Q: What does r2SCAN+rVV10 give for a stack of two identically oriented 1H-MoSe2 monolayers with no lateral offset (biaxially strained by +4%, stacking written from the bottom layer up, anion sites capitalized) (remark: not checked against measurements)?
A: The E − E(AbA BcB) is 83.96 meV per unit cell and the interlayer separation measured between the facing planes of atoms is 3.868 Å.

Task: estimate the a collision-limit estimate on CCSD(T)//PBE0-D3(BJ) result for the gas-phase reaction Si(OMe)3(SH) → Si(OMe)3 + SH (remark: not checked against measurements).
Answer: upper-bound log10 k(p→∞) at 200 °C, with k in s⁻¹ -26.8, upper-bound log10 k(p→∞) at 300 °C, with k in s⁻¹ -19.0 and upper-bound log10 k(p→∞) at 400 °C, with k in s⁻¹ -13.6

Task: estimate the r2SCAN result for an O atom (bonded to 2 In and 1 Ga; 3.19 Å from the defect) at an O vacancy holding one H (charge -1; as H on metal; the missing O was bonded to 2 In, 1 Ga and 1 Zn; nearest metals In at 1.5 Å, In at 1.8 Å, In at 2.6 Å, In at 2.8 Å and Ga at 3.4 Å) in amorphous In-Ga-Zn oxide (In:Ga:Zn = 2:3:1) (remark: such values missed their lab check; a learned potential made the glass; metals trap two of the electrons, and in HSE06 such forms are almost never as stable as charge +1).
Answer: ¹⁷O QCC (C_Q) 5.89 MHz and asymmetry parameter η of the electric field gradient tensor 0.40

Task: estimate the B2GP-PLYP-D3(BJ)//ωB97X-D3(BJ) result for the RuHF2 + H⁺ + 2e⁻ channel in the electron ionization of gas-phase RuH2F2 (remark: not checked against measurements).
Answer: minimum energy thermochemically required for the reaction at 0 K 15.92 eV

Q: What does r2SCAN+rVV10 give for w-AlN:In with In at 33.3% of cation sites (film orientation (0001), -2% biaxial strain, single quasi-random Al32In16N48 supercell, mono-domain) (remark: not checked against measurements)?
A: The piezoelectric coefficient e33 is 1.00 C m⁻², the piezoelectric coefficient e31 is -0.72 C m⁻², the piezoelectric coefficient e15 is -0.52 C m⁻² and the clamped-film piezoelectric coefficient e31,f is -1.01 C m⁻².

Task: estimate the HSE06 result for oxygen interstitial (O_i) in amorphous In-Zn oxide with In:Zn = 2:1 (at a site where it rests at charge 0 as a peroxide ion, with O bonded to In at 2.18 Å, In at 2.28 Å, In at 2.38 Å, In at 2.59 Å, and O bonded to In at 2.23 Å, In at 2.33 Å, In at 2.49 Å, Fermi level at the conduction band minimum, against ½O2) (remark: a learned potential made the glass; not checked against measurements, and a related check on crystals missed; one site in one model).
Answer: formation energy of the defect in the 0 charge state 1.08 eV and formation energy of the defect in the -2 charge state -0.25 eV

Task: estimate the HSE06-D3(BJ)//r2SCAN+rVV10 result for the reaction O-H* + Hf(MeCp)2Me(OMe) → O-Hf(MeCp)2Me* + MeOH (Hf(MeCp)2Me(OMe) = methoxo(methyl)bis(methylcyclopentadienyl)hafnium) at a full inhibitor layer of trimethoxy(propyl)silane (bound by Si(nPr)(OMe)3 + H* → SiC5H13O2* + CH4O; 2.5 per nm²) on a-HfO2 with a surface OH coverage of 6.7 per nm² (simulation cell cross-section 1.19 nm²) (remark: not checked against measurements; a structure isn't fully relaxed; from a constrained structure, not a true saddle; one patch of a glass that a learned potential made).
Answer: ΔETS (vs. separated reactants) 3.83 eV, Ea from the adsorbed state 4.68 eV and ΔE‡ shift of the TS level by the inhibitor (inhibited − uninhibited, best site on each) 4.68 eV

Task: estimate the harmonic transition-state theory on rev-vdW-DF2 result for decomposition of adsorbed CH3N(C)CH2CH2NCH to adsorbed CH3N(C)CH2CH2N and adsorbed CH on Al/Ni-terminated NiAl(110) (remark: this method missed its lab check on barriers).
Answer: log10 kf(200 °C) in s⁻¹ 3.1, log10 kf(300 °C) in s⁻¹ 4.9, log10 kf(400 °C) in s⁻¹ 6.1 and log10(k_rev/s⁻¹) at 300 °C, per site at unit coverages 2.2